crystal & symmetry & method & total magnetic moment per atom [μB/atom] \\
\hline
W2CoGa & Fm-3m & PW91 & 0.29 \\
LiMn$_{2}$S$_{4}$ & Fd$\bar{3}$m, No. 227 & PBE & 0.72 \\